Simulation summary

Within r²SCAN, Ca2Au5Al3 [Cmc21] is found to have an electron occupation of the 5d subshell per gold atom of 9.7, a barycentre of the filled part of the Au 5d band referenced to the Fermi energy of -5.10 eV, an electron occupation of the 3p subshell per aluminum atom of 2.5 and a barycentre of the filled part of the Al 3p band referenced to the Fermi energy of -3.34 eV.
Tl4InSbCl12 [#123] was studied in r2SCAN+rVV10, where its electron occupation of the 6s subshell per thallium atom equals 2.0, its mean energy of the filled thallium 6s states measured from the valence band edge equals -2.61 eV, its electron occupation of the 6p subshell per thallium atom equals 0.7, its electron occupation of the 5s subshell per indium atom equals 0.8, its mean energy of the filled indium 5s states measured from the valence band edge equals -5.88 eV and its electron occupation of the 5p subshell per indium atom equals 1.5.
Within r2SCAN+rVV10, Y2ThUAs4 (yttrium thorium uranium arsenide) [#10] is found to have a cell volume per atom of 25.3 A^3/atom.
Within r²SCAN, Na3Ba7Pd2 intermetallic [#65] is found to have a volume-specific absorption cross-section σ_abs/V of a small sphere in H₂O (400–700 nm) of 51 μm²/μm³ and a volume-specific absorption cross-section σ_abs/V of a small sphere in H₂O (700–1350 nm) of 9.7 μm²/μm³.
Sc3Ga2Ge3 [I4cm] was studied in r²SCAN, where its nearest-neighbour bond length d(Ga–Ge) equals 2.58 angstrom and its nearest-neighbour bond length d(Sc–Ge) equals 2.59 angstrom.
Within r2SCAN+U, ZnMn3O(PO4)3 [#11] is found to have a depth of the other spin channel's band edge below the valence band maximum of 0.51 eV and an absolute difference between majority- and minority-spin CBM energies of 0.37 eV.
TiNbRu intermetallic [#63] was studied in r²SCAN, where its average interband ε₂ between 800 and 2500 nm equals 35.
Within r²SCAN, ZnTi(BO3)2 [P21/c] is found to have a VB1–VB2 splitting of 0.00 eV.